First-principles data

Crystal & Theory & E(TS) − E(separated reactants) for insertion [kJ/mol] & net energy change from reactants to products [kJ/mol] & Singlet–triplet splitting of the attacking species [kJ/mol] \\
\hline
GeHCl + H3C–SiH3 insertion reaction & OrbMol (a learned potential, on PBE0 structures) & 102.60 & -111.17 & 162.71 \\
the insertion of SiHCl into H3Si-SiH3 & HSE06 (Psi4) & 11.87 & -191.75 & 121.16 \\